An inhibitor layer of 2,2,6,6-tetramethyl-3,5-heptanedione (enol) (bound by Hthd + OH* → C11H19O2* + H2O) on amorphous Al2O3 with 7.2 OH per nm² (1.11 nm² cell, 0.9 molecules per nm²) was studied in r2SCAN+rVV10 (remark: one patch of a glass that a learned potential made; the slab has a lower form), where its mean length of the O-Al bonds to the surface equals 1.87 Å, its mean Bader charge of a molecule's largest adsorbed fragment equals -0.89 e and its change in the cell's dipole moment from the uninhibited surface (positive if its positive end points outward) equals 0.62 e Å.